conversion of RhF$_6$* + SiCl$_3$* to RhF$_5$* + SiCl$_3$F* on the Si-terminated (011) slab of RhSi in the MnP structure (unit cell with b < a < c) | harmonic transition-state theory on RPBE//rev-vdW-DF2 (remark: no saddle, as the path falls straight to the products; further bonds break past the saddle) | log10 of the forward rate constant in s⁻¹ at 200 °C, per site at unit coverages: -3.0 | log10 of the forward rate constant in s⁻¹ at 300 °C, per site at unit coverages: -0.4 | log10 of the forward rate constant in s⁻¹ at 400 °C, per site at unit coverages: 1.4 | log10 of the reverse rate constant in s⁻¹ at 300 °C, per site at unit coverages: -14.9
Mo(CO)4(ads) → Mo(CO)3(ads) + CO(ads) on Mo3Si(110) with Si termination | harmonic transition-state theory on rev-vdW-DF2 (remark: this method missed its lab check on barriers; no saddle, as the path falls straight to the products) | lg(k$_{fwd}$/s⁻¹) at 200 °C: 8.8 | lg(k$_{fwd}$/s⁻¹) at 300 °C: 9.4 | lg(k$_{fwd}$/s⁻¹) at 400 °C: 9.8 | log10 of the reverse rate constant in s⁻¹ at 300 °C, per site at unit coverages: 2.1
reaction Co(CH3NC(CH3)NCH2)(Me-amd)* → Co(Me-amd)* + CH3NC(CH3)NCH2* on Al/Co-terminated CoAl(110), Me-amd: N,N'-dimethylacetamidinate | harmonic transition-state theory on r2SCAN+rVV10//rev-vdW-DF2 (remark: the same calculation in rev-vdW-DF2 missed its lab check on barriers; the energy of spin polarization is rev-vdW-DF2's; may be too high, as its change with spin is borrowed; only an estimate, as no saddle converged; the slab's lower magnetic state isn't used) | lg(k$_{fwd}$/s⁻¹) at 200 °C: 4.7 | lg(k$_{fwd}$/s⁻¹) at 300 °C: 5.9 | lg(k$_{fwd}$/s⁻¹) at 400 °C: 6.7 | log10 of the reverse rate constant in s⁻¹ at 300 °C, per site at unit coverages: 5.6
RuF3* → RuF2* + F* on Ru/Si-terminated RuSi(110) with the CsCl structure | harmonic transition-state theory on RPBE//rev-vdW-DF2 | lg(k$_{fwd}$/s⁻¹) at 200 °C: 11.6 | lg(k$_{fwd}$/s⁻¹) at 300 °C: 11.9 | lg(k$_{fwd}$/s⁻¹) at 400 °C: 12.1 | log10 of the reverse rate constant in s⁻¹ at 300 °C, per site at unit coverages: 7.5
*CH$_2$C → *CHC + *H on the Al/Ni-terminated NiAl(110) facet | harmonic transition-state theory on r2SCAN+rVV10//rev-vdW-DF2 (remark: the same calculation in rev-vdW-DF2 missed its lab check on barriers) | lg(k$_{fwd}$/s⁻¹) at 200 °C: 5.3 | lg(k$_{fwd}$/s⁻¹) at 300 °C: 6.6 | lg(k$_{fwd}$/s⁻¹) at 400 °C: 7.5 | log10 of the reverse rate constant in s⁻¹ at 300 °C, per site at unit coverages: 5.7
Ir(211): SiHOC(CF$_3$)(CHC(CF$_3$)(O))* -> SiOC(CF$_3$)(CHC(CF$_3$)(O))* + H* | harmonic transition-state theory on optB88-vdW//rev-vdW-DF2 (remark: the same calculation in rev-vdW-DF2 missed its lab check on barriers; the saddle has no imaginary mode on a rigid slab; the saddle is mainly another motion than the bond's breaking) | lg(k$_{fwd}$/s⁻¹) at 200 °C: 12.4 | lg(k$_{fwd}$/s⁻¹) at 300 °C: 12.4 | lg(k$_{fwd}$/s⁻¹) at 400 °C: 12.4 | log10 of the reverse rate constant in s⁻¹ at 300 °C, per site at unit coverages: 3.1
dissociation of adsorbed CH$_3$C(CH)(CH$_3$)NH$_2$ into adsorbed CH$_3$C(C)(CH$_3$)NH$_2$ and H on Co(0001) | harmonic transition-state theory on rev-vdW-DF2 (remark: this method missed its lab check on barriers) | lg(k$_{fwd}$/s⁻¹) at 200 °C: 11.1 | lg(k$_{fwd}$/s⁻¹) at 300 °C: 11.5 | lg(k$_{fwd}$/s⁻¹) at 400 °C: 11.8 | log10 of the reverse rate constant in s⁻¹ at 300 °C, per site at unit coverages: 8.6
reaction Ru(dmbd)(CO)3* → Ru(CO)3* + dmbd* on Ru(0001), dmbd: 2,3-dimethylbutadiene | harmonic transition-state theory on r2SCAN+rVV10//rev-vdW-DF2 (remark: the same calculation in rev-vdW-DF2 missed its lab check on barriers; a ligand is bound by another atom than usual; the path may rise further; only an estimate, as no saddle converged) | lg(k$_{fwd}$/s⁻¹) at 200 °C: -0.3 | lg(k$_{fwd}$/s⁻¹) at 300 °C: 2.1 | lg(k$_{fwd}$/s⁻¹) at 400 °C: 3.9
the reaction Al(C2H5)2Cl* → Al(C2H5)2* + Cl* on Al/Rh-terminated RhAl(110) | harmonic transition-state theory on optB88-vdW//rev-vdW-DF2 (remark: the same calculation in rev-vdW-DF2 missed its lab check on barriers) | lg(k$_{fwd}$/s⁻¹) at 200 °C: 11.9 | lg(k$_{fwd}$/s⁻¹) at 300 °C: 12.2 | lg(k$_{fwd}$/s⁻¹) at 400 °C: 12.5 | log10 of the reverse rate constant in s⁻¹ at 300 °C, per site at unit coverages: 12.9 | log10 of the reactive sticking coefficient at 300 °C: 0.0
SiHCH2CHCH2(ads) → SiCH2CHCH2(ads) + H(ads) on NiSi(111) with mixed Ni/Si termination | harmonic transition-state theory on r2SCAN+rVV10//rev-vdW-DF2 (remark: the same calculation in rev-vdW-DF2 missed its lab check on barriers; the surface itself rearranges; the saddle is mainly another motion than the bond's breaking) | lg(k$_{fwd}$/s⁻¹) at 200 °C: 5.9 | lg(k$_{fwd}$/s⁻¹) at 300 °C: 7.1 | lg(k$_{fwd}$/s⁻¹) at 400 °C: 8.0
bond scission in CH$_2$C(C)CH$_2$* to give CH$_2$CC* and CH$_2$* on a β-Mo$_2$N(001) slab terminated by Mo and N atoms | harmonic transition-state theory on optB88-vdW//rev-vdW-DF2 (remark: the same calculation in rev-vdW-DF2 missed its lab check on barriers; the program warned about an electronic state) | lg(k$_{fwd}$/s⁻¹) at 200 °C: -2.6 | lg(k$_{fwd}$/s⁻¹) at 300 °C: 0.3 | lg(k$_{fwd}$/s⁻¹) at 400 °C: 2.3 | log10 of the reverse rate constant in s⁻¹ at 300 °C, per site at unit coverages: 1.9
dissociation of adsorbed cyclo[C(CHCH$_2$)CHCHCHCH] into cyclo[C(CHCH)CHCHCHCH]* and H* on Rh(211) | harmonic transition-state theory on RPBE//rev-vdW-DF2 | lg(k$_{fwd}$/s⁻¹) at 200 °C: 4.0 | lg(k$_{fwd}$/s⁻¹) at 300 °C: 5.5 | lg(k$_{fwd}$/s⁻¹) at 400 °C: 6.6 | log10 of the reverse rate constant in s⁻¹ at 300 °C, per site at unit coverages: 9.3
cleavage of hydrogen from surface-bound CH$_3$O, with HCHO and H both staying adsorbed, on NiSi$_2$(111) terminated by silicon | harmonic transition-state theory on rev-vdW-DF2 (remark: this method missed its lab check on barriers; the barrier may be too low, as DFT didn't follow the whole path) | lg(k$_{fwd}$/s⁻¹) at 200 °C: -5.2 | lg(k$_{fwd}$/s⁻¹) at 300 °C: -2.1 | lg(k$_{fwd}$/s⁻¹) at 400 °C: 0.1 | log10 of the reverse rate constant in s⁻¹ at 300 °C, per site at unit coverages: 4.3
*SiClI$_2$ → *SiI$_2$ + *Cl on the Co/Si-terminated CoSi(100) facet | harmonic transition-state theory on rev-vdW-DF2 (remark: this method missed its lab check on barriers) | lg(k$_{fwd}$/s⁻¹) at 200 °C: 8.7 | lg(k$_{fwd}$/s⁻¹) at 300 °C: 9.4 | lg(k$_{fwd}$/s⁻¹) at 400 °C: 9.8 | log10 of the reverse rate constant in s⁻¹ at 300 °C, per site at unit coverages: 7.7
*CH$_3$C(CH$_3$)O → *CH$_3$C(CH$_2$)O + *H on the N/Ti-terminated TiN(100) facet | harmonic transition-state theory on optB88-vdW//rev-vdW-DF2 (remark: the same calculation in rev-vdW-DF2 missed its lab check on barriers) | lg(k$_{fwd}$/s⁻¹) at 200 °C: 3.2 | lg(k$_{fwd}$/s⁻¹) at 300 °C: 5.1 | lg(k$_{fwd}$/s⁻¹) at 400 °C: 6.4 | log10 of the reverse rate constant in s⁻¹ at 300 °C, per site at unit coverages: 3.7 | log10 of the reactive sticking coefficient at 300 °C: -3.7
the reaction W(N(CH3)2)* → W* + N(CH3)2* on W(110) | harmonic transition-state theory on r2SCAN+rVV10//rev-vdW-DF2 (remark: the same calculation in rev-vdW-DF2 missed its lab check on barriers) | lg(k$_{fwd}$/s⁻¹) at 200 °C: 6.5 | lg(k$_{fwd}$/s⁻¹) at 300 °C: 7.7 | lg(k$_{fwd}$/s⁻¹) at 400 °C: 8.5 | log10 of the reverse rate constant in s⁻¹ at 300 °C, per site at unit coverages: 5.9
the reaction CH3CHCH2* → CH2CHCH2* + H* on Mo(110) | harmonic transition-state theory on r2SCAN+rVV10//rev-vdW-DF2 (remark: the same calculation in rev-vdW-DF2 missed its lab check on barriers) | lg(k$_{fwd}$/s⁻¹) at 200 °C: 10.6 | lg(k$_{fwd}$/s⁻¹) at 300 °C: 11.0 | lg(k$_{fwd}$/s⁻¹) at 400 °C: 11.3 | log10 of the reverse rate constant in s⁻¹ at 300 °C, per site at unit coverages: 3.5 | log10 of the reactive sticking coefficient at 300 °C: 0.0
Si$_2$Cl$_6$* decomposition to 2 SiCl$_3$* over silicon-terminated TiSi(210) (axis convention b < c < a) | harmonic transition-state theory on optB88-vdW//rev-vdW-DF2 (remark: the same calculation in rev-vdW-DF2 missed its lab check on barriers; DFT didn't follow the whole path) | lg(k$_{fwd}$/s⁻¹) at 200 °C: 8.8 | lg(k$_{fwd}$/s⁻¹) at 300 °C: 9.5 | lg(k$_{fwd}$/s⁻¹) at 400 °C: 10.0 | log10 of the reverse rate constant in s⁻¹ at 300 °C, per site at unit coverages: -9.5 | log10 of the reactive sticking coefficient at 300 °C: 0.0
CCHCHCCHC* → CCHCHC* + CHC* on the Si-terminated C49-TiSi$_2$(021) surface (a < c < b) | harmonic transition-state theory on r2SCAN+rVV10//rev-vdW-DF2 (remark: the same calculation in rev-vdW-DF2 missed its lab check on barriers) | lg(k$_{fwd}$/s⁻¹) at 200 °C: -1.5 | lg(k$_{fwd}$/s⁻¹) at 300 °C: 1.0 | lg(k$_{fwd}$/s⁻¹) at 400 °C: 2.7 | log10 of the reverse rate constant in s⁻¹ at 300 °C, per site at unit coverages: 3.5
reaction Al(C2H5)3Cl* + ScCp2* → Sc(C2H5)Cp2* + Al(C2H5)2Cl* on Al/Sc-terminated Al3Sc(111) | harmonic transition-state theory on rev-vdW-DF2 (remark: this method missed its lab check on barriers; close to its periodic image, so may depend on the cell's size; only an estimate, as no saddle converged) | log10 of the forward rate constant in s⁻¹ at 200 °C, per site at unit coverages: 3.7 | log10 of the forward rate constant in s⁻¹ at 300 °C, per site at unit coverages: 4.8 | log10 of the forward rate constant in s⁻¹ at 400 °C, per site at unit coverages: 5.6 | log10 of the reverse rate constant in s⁻¹ at 300 °C, per site at unit coverages: 3.8
reaction Co(iPr-amd)* → Co* + iPr-amd* on Co/Si-terminated CoSi2(110), iPr-amd: N,N'-diisopropylacetamidinate | harmonic transition-state theory on rev-vdW-DF2 (remark: this method missed its lab check on barriers) | lg(k$_{fwd}$/s⁻¹) at 200 °C: 8.5 | lg(k$_{fwd}$/s⁻¹) at 300 °C: 9.1 | lg(k$_{fwd}$/s⁻¹) at 400 °C: 9.6 | log10 of the reverse rate constant in s⁻¹ at 300 °C, per site at unit coverages: 6.1
reaction Ta(CH3O)* + H* → Ta* + CH3OH* on N-terminated ε-TaN(10-11) | harmonic transition-state theory on r2SCAN+rVV10//rev-vdW-DF2 (remark: the same calculation in rev-vdW-DF2 missed its lab check on barriers; only an estimate, as no saddle converged) | log10 of the forward rate constant in s⁻¹ at 200 °C, per site at unit coverages: -23.9 | log10 of the forward rate constant in s⁻¹ at 300 °C, per site at unit coverages: -17.6 | log10 of the forward rate constant in s⁻¹ at 400 °C, per site at unit coverages: -13.2 | log10 of the reverse rate constant in s⁻¹ at 300 °C, per site at unit coverages: 4.9
elementary step CCN* → CN* + C* on the silicon-terminated (011) surface of PtSi (indexed with b < a < c) | harmonic transition-state theory on rev-vdW-DF2 (remark: this method missed its lab check on barriers; the surface itself rearranges) | lg(k$_{fwd}$/s⁻¹) at 200 °C: -9.6 | lg(k$_{fwd}$/s⁻¹) at 300 °C: -5.7 | lg(k$_{fwd}$/s⁻¹) at 400 °C: -2.9 | log10 of the reverse rate constant in s⁻¹ at 300 °C, per site at unit coverages: 1.6
Ta(CH3)3Cl2* + AlCl3* → Ta(CH3)3Cl* + AlCl4* on Al3Ta(110) (Al termination) | harmonic transition-state theory on optB88-vdW//rev-vdW-DF2 (remark: the same calculation in rev-vdW-DF2 missed its lab check on barriers; an adsorbed state has a lower form, perhaps behind a barrier; the barrier may be too low, as DFT didn't follow the whole path) | log10 of the forward rate constant in s⁻¹ at 200 °C, per site at unit coverages: 6.3 | log10 of the forward rate constant in s⁻¹ at 300 °C, per site at unit coverages: 7.1 | log10 of the forward rate constant in s⁻¹ at 400 °C, per site at unit coverages: 7.7